First-principles data

When B substituting for Si paired with Mg substituting for Si in 4H-SiC (#186) (4H polytype, charge -1, spin 1, on the quasi-cubic site of Si and the quasi-cubic site of Si, about C1 symmetry, nucleus: Mg with 4 C at 2.08 to 2.16 Å, part of the defect, 2.16 Å from the atom with the most spin) is calculated with PBEsol on HSE06 geometries (remark: the ground state is unsure; the isotropic part lacks core polarization), the isotropic ²⁵Mg hyperfine coupling a is 0.84 MHz and the axial ²⁵Mg hyperfine coupling b (A∥ = a + 2b) is 1.33 MHz. When Ti substituting for Mg paired with a missing O atom in MgO (charge 0, spin 1, about C4v symmetry, nucleus: Mg with 5 O at 2.09 to 2.12 Å, 2.9 Å from the atom with the most spin, mean of 4 alike) is calculated with r²SCAN on HSE06 geometries (remark: the isotropic part lacks core polarization), the isotropic ²⁵Mg hyperfine coupling a is -2.37 MHz and the axial ²⁵Mg hyperfine coupling b (A∥ = a + 2b) is -0.55 MHz.